Calculated properties

Task: estimate the DFT-r2SCAN result for Y₁₂Pd₆Bi (Im3̄).
Answer: first-neighbor distance r(Y–Pd) 2.68 Å and first-neighbor distance r(Y–Bi) 3.55 Å

Q: What does DFT-r2SCAN give for Nb₂Pd₉Al (P4/mmm)?
A: The first-neighbor distance r(Nb–Pd) is 2.72 Å, the first-neighbor distance r(Pd–Al) is 2.77 Å and the closest Pd–Pd contact distance is 2.77 Å.

Task: estimate the r²SCAN+rVV10 result for C12H18N4O6U (P-1).
Answer: first-neighbor distance r(H–C) 1.08 Å, first-neighbor distance r(C–O) 1.26 Å, first-neighbor distance r(N–C) 1.32 Å and first-neighbor distance r(U–O) 1.79 Å

Q: What does DFT-r2SCAN give for Ta₆Nb₃Zn (P2₁/m)?
A: The first-neighbor distance r(Ta–Zn) is 2.76 Å, the first-neighbor distance r(Ta–Nb) is 2.77 Å and the closest Ta–Ta contact distance is 2.78 Å.